Compound & Case & Theory & pre-kick mean F-W bond length to the surface [Å] & pre-kick Bader charge of the kicked F [e] & pre-recoil average Bader net charge of the tungsten atoms bonded to it [e] \\
\hline
initially adsorbate-free W(110) slab with F added at an areal density of 4.7 nm⁻² & recoil ejection of F from the surface, momentum imparted along the outward normal to F lying 0.12 Å below the uppermost atom and held to the surface by 3 F-W bonds, 0.85 nm² surface cell at 0 K & r²SCAN & 2.27 & -0.71 & 0.24 \\